Simulation summary

Crystal	Space group	System	Theory	Result
CoNiGeSi	Pmm2, orthorhombic	-	GGA-PBEsol	cell volume per atom 11.8 Å³ per atom
LuY2Ni3Sb3	P3m1, trigonal	-1% [11-20] uniaxial strain	GGA-PBE	energy difference ΔE with respect to the unstrained lattice 0.942 meV/atom; σ (uniaxial, tension positive) -1.399 GPa